DFT results

[hybrid DFT (HSE06)] SrCa2O3 (P-3m1): electron complexity factor (HSE06) = 3.5, minimum eigenvalue of the electron effective mass tensor at the HSE06 level = 0.53 m_0, me* (HSE06, heaviest direction) = 0.58 m_0, smallest HSE06 direct gap between the first and second conduction bands near the band edge = 2.11 eV, assured n-type complexity factor calculated with the HSE06 hybrid functional = 3.5, assured electron density-of-states effective mass (HSE06) = 1.26 m_0
[a dielectric-dependent hybrid with spin–orbit coupling] KTaO₃/LaScO₃ heterojunction (substrate: BaSn₀.₅Ge₀.₅O₃(001)): valence-band offset (first layer minus the second layer) = -0.0201 eV, calculated band gap Eg of the first layer = 3.71 eV, calculated band gap Eg of the second layer = 6.18 eV
[r2SCAN+rVV10] Cmcm VB(010) on Fm-3m ZrN(100): work of interfacial separation = 2.77 J/m2, closest atomic contact across the interface = 2.06 Å, contact potential = 2.15 eV
[r2SCAN+rVV10] orthorhombic Rh₂S₃ (100)/tetragonal PrSF (001) interface: work of interfacial separation = 0.635 J/m2, closest atomic contact across the interface = 2.53 Å, interface dipole potential = 0.299 eV
[r2SCAN+rVV10] rhombohedral Ba₃W₂O₉ (01-12)/cubic PbS (110) interface: work of interfacial separation = 0.593 J/m2, closest atomic contact across the interface = 2.52 Å, interface dipole potential = -0.397 eV
[HSE06 with spin–orbit coupling] InP₀.₆₂₅As₀.₃₇₅/Mg₀.₆₈₇₅Zn₀.₃₁₂₅Se heterojunction (substrate: InP(110)) (remark: this method failed a lab check: barrier for electrons): conduction-band offset (second layer minus the first layer) = 0.667 eV
[r2SCAN+rVV10] Fm-3m Ag(100) on Fm-3m LiF(100), fit 2 (remark: this method failed a lab check: work of separation): work of interfacial separation = 0.368 J/m2
[r2SCAN+rVV10] I41md TaP(101) on Fm-3m Au(111): work of interfacial separation = 2.51 J/m2, closest atomic contact across the interface = 2.35 Å, contact potential = -0.615 eV
[r2SCAN+rVV10 with HSE06 band edges] Fm-3m Al(100) on I-42d CuAlTe2(001), fit 3 (remark: this method failed a lab check: a barrier's change between two metals on one substrate): Schottky barrier to the conduction band = 1.50 eV, Schottky barrier to the valence band = 0.607 eV
[r2SCAN+rVV10] Ir (111) coating on brookite-structured TiO₂ (110): interfacial separation = 2.05 Å
[DFT (r2SCAN)] ZnAuLa₂Ge₂ (Pmm2, no. 25): D_calc = 7.99 g/cm^3, energy relative to competing phases = 25 meV/atom, crystal binding energy relative to isolated atoms = 4.28 eV/atom, density of states at the Fermi level = 0.53 per eV per atom
[DFT (r2SCAN)] GdCuAs2 (P4/nmm): formation energy per atom = -0.92 eV/atom